DFT results

Formula	System	Method	Remark	Electrostatic potential jump at a sheet hole density of 3×10¹³ cm⁻² [mV]	Electrostatic potential jump at a sheet hole density of 1×10¹³ cm⁻² [mV]	Electrostatic potential jump at a sheet hole density of 0.3×10¹³ cm⁻² [mV]	Potential step ΔV at zero doping [mV]	out-of-plane potential step at electron sheet concentration n_s = 0.3×10¹³ cm⁻² [mV]	out-of-plane potential step at electron sheet concentration n_s = 1×10¹³ cm⁻² [mV]
R-type MoSe2/WSe2 heterobilayer (MoSe2 on top) with AbA CaC stacking	sites lettered from the bottom, anions in capitals, strained to a common lattice, doped by two symmetric gates, carriers at 300 K, atoms held fixed, steps are vacuum above minus below, each extrapolated to the plane midway between the outermost atoms	LDA	the same calculation in r2SCAN+rVV10 missed its lab check	-13.4	10.8	19.1	22.6	11.7	-12.2